Computed values

Task: estimate the r2SCAN result for the ferroelectric orthorhombic phase of ZrO$_{2}$ with 12.5% Ce on cation sites, the dopants in a cluster of adjacent sites (no applied stress, Zr$_{28}$Ce$_{4}$O$_{64}$ supercell, polarity inversion in 32 f.u. via the lowest-energy unconstrained route found) (remark: not checked against measurements).
Answer: energy barrier to polarisation reversal, ΔE$_{b}$ 21.2 meV per formula unit

Task: estimate the r2SCAN with semicore states result for an O atom (bonded to 4 Zn at 1.98 to 2.08 Å) in amorphous Ga-Zn oxide (Ga:Zn = 1:5) (defect-free, quenched sample 2) (remark: such values missed their lab check; a learned potential made the glass).
Answer: ¹⁷O QCC (C_Q) -2.89 MHz